Task: estimate the r2SCAN+rVV10 shifted to the HSE06 gap result for C20H14N2 (space group P-1, No. 2).
Answer: onset of direct absorption at 1 per μm 3.72 eV, calculated onset above band gap 0.01 eV, onset of direct absorption at 10 per μm 3.83 eV, direct absorption at 589 nm 0.00 per μm and efficiency of an ideal solar cell 0.5 μm thick by direct absorption 0.4 %

Task: estimate the r2SCAN+rVV10 result for CaMgSnCl6 (space group P-31c).
Answer: mean electron mass 1.20 m_e

Task: estimate the HSE06 result for Ca2AgBiSe4 (space group P2/m, No. 10).
Answer: calculated least direct gap 1.57 eV, calculated band gap with spin-orbit coupling 1.01 eV and calculated least direct gap with spin-orbit coupling 1.01 eV

Task: estimate the r2SCAN result for LaFe6Ga6 (space group Immm).
Answer: states at the Fermi level 0.61 per eV per atom

Task: estimate the r2SCAN result for YNiAl4 (space group Pmma).
Answer: nearest neighbours (Ni–Al) 2.30 Å and nearest neighbours (Y–Ni) 2.95 Å

Q: What does r2SCAN give for Sc8GeAs3Te4 (space group R-3m, No. 166)?
A: The interband ε2 (0.5 eV) is 1.1, the interband ε2 (0.75 eV) is 1.1, the interband ε2 (1 eV) is 2.5, the interband ε2 (1.25 eV) is 8.3, the interband ε2 (1.5 eV) is 9.9 and the interband ε2 (2 eV) is 10.

Q: What does r2SCAN give for La3Cu3Ga (space group Cmcm, No. 63)?
A: The resistivity times mean free path along worst axis is 25.1 ×10⁻¹⁶ Ω m².

Task: estimate the r2SCAN result for La3O4Te (space group P4/mmm).
Answer: permittivity at 633 nm (ε1) 1.5 and permittivity at 633 nm (ε2) 0.68

Task: estimate the r2SCAN result for Ni3CuGe2 (space group Imma, No. 74).
Answer: electrons per atom (filled shells, Ge 4p) 3.1 and band centre from the Fermi level (filled shells, Ge 4p) -4.93 eV

Q: What does HSE06 give for Ag2Ni(BO3)2 (space group C2/m, No. 12)?
A: The calculated band gap is 1.07 eV.

In the lab, BaY2CuO5 (Pnma) shows a Curie-Weiss temperature of -35 K (green phase, static magnetic susceptibility).
Q: What does r2SCAN+U give for BaY2CuO5 (Y211) (space group Pnma, No. 62)?
A: The mean field temperature is 23 K, the Curie Weiss temperature is -25 K, the magnon bandwidth is 13 meV, the fastest magnon speed is 10 km/s and the slowest magnon speed is 0.99 km/s.

Task: estimate the r2SCAN result for Ag2TiO3 (silver titanate) (space group C2/c, No. 15).
Answer: density 6.48 g/cm³

Q: What does r2SCAN give for Pd6AuTe (space group Fm-3m, No. 225)?
A: The mean Bader charge (Pd) is -0.04 e, the mean Bader charge (Au) is -0.17 e and the mean Bader charge (Te) is 0.43 e.

Q: What does r2SCAN give for Sc3NbAl8 (space group R3m, No. 160)?
A: The colour CIELAB (L*) is 81, the colour CIELAB (a*) is 0.00, the colour CIELAB (b*) is 2 and the colour CIELAB (C*) is 2.

Q: What does r2SCAN give for BaCaZn3 (space group Cmcm, No. 63)?
A: The unscreened plasma energy of free electrons is 4.00 eV, the least unscreened plasma energy over polarisations is 3.36 eV, the lowest plasmon is 9.59 eV, the plasmonic quality −ε1/ε2 at 633 nm is 1.6, the sunlight absorbed by an opaque piece is 29 % and the daylight through a 10 nm film is 47 %.

Q: What does r2SCAN give for Cu12ZnAl3 (space group P4/mmm, No. 123)?
A: The elastic constant (C11) is 170 GPa, the elastic constant (C12) is 138 GPa, the elastic constant (C13) is 142 GPa, the elastic constant (C33) is 169 GPa, the elastic constant (C44) is 96.8 GPa and the elastic constant (C66) is 93.5 GPa.